First-principles data

- NbTeSe (space group P2_1/m, monoclinic): r2SCAN+rVV10 bulk modulus 37 GPa
- PtSi2 (space group Pnnm, orthorhombic): DFT-r2SCAN bulk modulus 161 GPa